Simulation summary

monoclinic ordered Al0.5Ga0.5O (Cc) by DFT (PBEsol) → Γ-point frequency of the computational cell's topmost phonon branch 741.6 1/cm, excess enthalpy over a mechanical mixture of Imm2 GaO and Imm2 AlO -48.31 meV atom⁻¹
hexagonal LaPt2Ag3 (P6/mmm) by r2SCAN meta-GGA → cell parameter a 5.454 angstrom, lattice constant c 4.637 angstrom, mass per unit volume 11.85 g/cc, average distance from each atom to its closest neighbor 2.822 angstrom
rhombohedral MgHg4S4Se (R3m), -0.8% biaxial strain in the (0001) plane by r2SCAN+D3(BJ) → atomic volume 25.4 Å³/atom
monoclinic Ti2TaMoNb2C6 (C2) by r2SCAN+rVV10+SOC → calculated VBM–CBM gap 0.00 eV